Simulation summary

Within PBEsol, the (0001) 4H-Cu surface (d$_{slab}$ = 10.3 Å) is found to have an average nearest-neighbour interatomic distance of 2.512 Å, a separation of the film's two opposite outermost atomic planes of 8.198 Å and a shortest interatomic contact of 2.511 Å. the (311) face-centered cubic Ru surface (d$_{slab}$ = 11.5 Å) was studied in PBE, where its average nearest-neighbour interatomic distance equals 2.610 Å, its separation of the film's two opposite outermost atomic planes equals 10.02 Å and its shortest interatomic contact equals 2.558 Å. the (001) monoclinic ZrO$_{2}$ surface (d$_{slab}$ = 10.3 Å) was studied in r2SCAN, where its average nearest-neighbour interatomic distance equals 2.023 Å, its separation of the film's two opposite outermost atomic planes equals 10.00 Å and its shortest interatomic contact equals 1.975 Å. A sheet of BiSnSbTe$_{4}$ [R3m] (layer count 1) was studied in rev-vdW-DF2, where its average nearest-neighbour interatomic distance equals 3.089 Å, its geometric thickness (center to center of the outermost atoms) equals 11.23 Å and its a equals 4.376 Å.